Computed values

| Formula | Symmetry | Functional | Rb–neighbour distance averaged over the 7 closest atoms [Å] | Cs–neighbour distance averaged over the 7 closest atoms [Å] |
|---|---|---|---|---|
| monoclinic Cs3RbTeSSe4 | Cm | hybrid DFT (HSE06) | 3.740 | 3.713 |